Computed values

VPbO2 in #166, ε_[11-20] = +2%, uniaxial | DFT-PBEsol | magnetic moment: 0.45 μB/atom
Mn3Pt2 in P4/mmm, +1% uniaxial strain along [100] | AM05 (remark: not the ground state; doubtful) | magnetic moment: 1.80 μB/atom